three-coordinate N adjacent to Nb in the HfO2 layer of a HfO2 (2 nm)/SiO2 (1.17 nm) gate stack with an interface dipole of +0.2 V by HSE06 trap levels in a multiphonon trap-assisted tunnelling and Tsu-Esaki device model => log10 of the gate leakage in A/cm² -2.72